formula; system; functional; remark; result
bare (111) face of copper; "reaction Ru(tmm)(CO)3 → Ru(tmm)(CO)2* + CO* (Ru(tmm)(CO)3 = tricarbonyl(trimethylenemethane)ruthenium) at a full inhibitor layer of 1,2,4-triazole (bound by triazole → C2H2N3* + ½ H2; 5.4 per nm²), less one molecule per cell,, 1.48 nm² supercell"; rev-vdW-DF2//r2SCAN+rVV10; "not checked against measurements; a spectator ligand has slipped on or left its metal; from a constrained structure, not a true saddle; the inhibitors move aside, over an unknown barrier"; "apparent barrier (transition state vs. separated reactants) 1.46 eV; surface reaction barrier starting from the adsorbed state 1.89 eV; ΔETS, inhibited minus uninhibited surface, each at its best site 1.50 eV"
bare (110) face of tungsten; "reaction SiH3(NSi2H6) → SiH3* + NSi2H6* at a full inhibitor layer of butanethiol (bound by BuSH → C4H9S* + ½ H2; 6.1 per nm²), less one molecule per cell,, 1.48 nm² supercell"; r2SCAN+rVV10; "not checked against measurements; other bonds change too; the inhibitors move aside, over an unknown barrier; the reference layer relaxed to a lower form; the top may be a constrained point on the way into the layer"; "apparent barrier (transition state vs. separated reactants) 0.36 eV; ΔETS, inhibited minus uninhibited surface, each at its best site 6.70 eV"
a-HfO2 (6.7 OH/nm²); "reaction [C3H7O]* + Hf(NMe2)4 → NMe2* + [C3H7O]Hf(NMe2)3 (Hf(NMe2)4 = tetrakis(dimethylamido)hafnium) at a full inhibitor layer of isopropanol (bound by iPrOH + OH* → C3H7O* + H2O; 5.0 per nm²), less one molecule per cell,, 1.19 nm² supercell"; optB88-vdW//r2SCAN+rVV10; "not checked against measurements; an unconfirmed saddle; one patch of a glass that a learned potential made"; "apparent barrier (transition state vs. separated reactants) 1.97 eV; surface reaction barrier starting from the adsorbed state 2.92 eV"
bare (0001) face of ruthenium; "reaction Ru(tmm)(CO)3 → Ru(tmm)(CO)2* + CO* (Ru(tmm)(CO)3 = tricarbonyl(trimethylenemethane)ruthenium) at a full inhibitor layer of 1,3-diisopropylimidazol-2-ylidene (bound by IiPr → C9H15N2* + ½ H2; 1.9 per nm²), less one molecule per cell,, 1.57 nm² supercell"; r2SCAN+rVV10; "not checked against measurements; a higher saddle may lie on the way"; "apparent barrier (transition state vs. separated reactants) -3.92 eV; surface reaction barrier starting from the adsorbed state 0.06 eV; ΔETS, inhibited minus uninhibited surface, each at its best site 0.02 eV"
bare TiN(100); "reaction TiI4 → TiI3* + I* at a full inhibitor layer of aniline (bound by aniline → C6H6N* + ½ H2; 4.5 per nm²), less one molecule per cell,, 1.78 nm² cell"; optB88-vdW//r2SCAN+rVV10; "not checked against measurements; the top may be a constrained point on the way into the layer"; "apparent barrier (transition state vs. separated reactants) -0.18 eV; ΔETS, inhibited minus uninhibited surface, each at its best site 3.11 eV"